The reaction O-[C6H15Si]* + Hf(NMe2)4 → O-Hf(NMe2)3* + [C6H15Si]NMe2 (Hf(NMe2)4 = tetrakis(dimethylamido)hafnium) at a full inhibitor layer of butyl(dimethylamino)dimethylsilane (bound by SiMe2(nBu)(NMe2) + H* → SiC6H15* + C2H7N; 2.5 per nm²) on amorphous HfO2 with 6.7 OH per nm² (1.19 nm² cell, gas at 10 Pa) was studied in transition-state theory on rev-vdW-DF2//r2SCAN+rVV10 (remark: not checked against measurements; from a constrained structure, not a true saddle; one patch of a glass that a learned potential made; the final products' energy is unknown; with estimated vibrations), where its log10(net TOF / s⁻¹) at 150 °C, without competing reactions equals -54.0, its log10(net TOF / s⁻¹) at 250 °C, without competing reactions equals -45.2 and its log10(net TOF / s⁻¹) at 350 °C, without competing reactions equals -39.2. The reaction Y(MeCp)3 → Y(MeCp)2* + MeCp* (Y(MeCp)3 = tris(methylcyclopentadienyl)yttrium) at a full inhibitor layer of butanethiol (bound by BuSH → C4H9S* + ½ H2; 5.6 per nm²), less one molecule per cell, on bare (100) face of TiN (cell footprint 1.78 nm², gas pressure set to 10 Pa) was studied in transition-state theory on rev-vdW-DF2//r2SCAN+rVV10 (remark: not checked against measurements; a surface atom is drawn up, over an unknown barrier; from a constrained structure, not a true saddle; its electronic state is in doubt; the final products' energy is unknown; the reference layer relaxed to a lower form; with estimated vibrations), where its log10(net TOF / s⁻¹) at 150 °C, without competing reactions equals -91.1, its log10(net TOF / s⁻¹) at 250 °C, without competing reactions equals -74.1 and its log10(net TOF / s⁻¹) at 350 °C, without competing reactions equals -62.6. Within transition-state theory on rev-vdW-DF2//r2SCAN+rVV10, the reaction [C4H12NSi]* + Mo(MeCp)(CO)2(NO) → [C4H12NSi]Mo(MeCp)(CO)(NO)* + CO (Mo(MeCp)(CO)2(NO) = dicarbonyl(methylcyclopentadienyl)(nitrosyl)molybdenum) at a full inhibitor layer of bis(dimethylamino)dimethylsilane (bound by SiMe2(NMe2)2 + H* → SiC4H12N* + C2H7N; 2.1 per nm²) on a-SiO$_2$ with an OH site density of 4.1 sites/nm² (cell footprint 1.45 nm², gas pressure set to 10 Pa) (remark: not checked against measurements; an unconfirmed saddle; one patch of a glass that a learned potential made; the slab has a lower form; with estimated vibrations) is found to have a log10(net TOF / s⁻¹) at 150 °C, without competing reactions of -15.4, a log10(net TOF / s⁻¹) at 250 °C, without competing reactions of -12.7 and a log10(net TOF / s⁻¹) at 350 °C, without competing reactions of -10.9.